- potassium strontium vanadate (space group Pnma): DFT-r2SCAN abs(C$_{Q}$) for Sr 49.6 MHz, highest ν$_{NQR}$(Sr) 7.60 MHz, principal EFG component V$_{zz}$ at the V site 1.05 ×10²¹ V/m², electric field gradient asymmetry η at the vanadium nucleus 0.16, abs(C$_{Q}$) for V 1.32 MHz, highest ν$_{NQR}$(V) 0.281 MHz